With r2SCAN+U, we obtain for orthorhombic ZnCr2O(PO4)2 (Pnma) a number of 2p electrons per oxygen atom in filled states of 5.0 and a band center ε_2p − E_VBM of occupied O states of -4.63 eV.